cubic CuMgScZn (F-43m), neutral Zn on the Cu site, periodic cell with 32 atoms
functional: DFT-PBEsol
electronic DOS in a window of about ±0.4 eV centered on the Fermi energy: 0.474 states/eV per atom

tetragonal Ag<sub>3</sub>Br<sub>4</sub>Li (I-42m), Cd substitutional on Li, 1-in-4 replacement
functional: DFT (r2SCAN)
energy of substitution: 3.07 eV

hexagonal Au<sub>2</sub>Sn<sub>3</sub> (P6<sub>3</sub>/mmc)
functional: DFT-PBEsol
remark: doubtful
electronic DOS in a window of about ±0.4 eV centered on the Fermi energy: 0.390 states/eV per atom

orthorhombic Ag<sub>2</sub>InMg<sub>8</sub> (Imm2)
functional: DFT (r2SCAN)
average volume per atom: 21.1 Å^3/atom

monoclinic silicon(IV) selenide (P2<sub>1</sub>/c)
functional: r2SCAN+rVV10
remark: doubtful: it includes the strain energy of another functional's geometry
ΔH<sub>f</sub>: -0.50 eV per atom
measured: SiSe2 (phase not stated): formation enthalpy = -177.6 kJ/mol (single crystal, 298.15 K, fluorine combustion calorimetry)

tetragonal Al<sub>2</sub>CoFeMn<sub>2</sub> (P4mm)
functional: RPA@PBEsol
remark: doubtful: it includes the strain energy of another functional's geometry
ΔH<sub>mix</sub> relative to MnFeAl (P4/nmm) and MnCoAl (P4/nmm): -24.13 meV atom⁻¹

tetragonal LaRhSn<sub>3</sub> (I4mm)
functional: optPBE-vdW
electronic DOS in a window of about ±0.2 eV centered on the Fermi energy: 0.382 states/eV per atom

FePt8, (100) film, about 8 Å thick ({110} on the underlying cubic axes), with Cu for the outermost Pt
functional: DFT-PBEsol
work function: 4.77 eV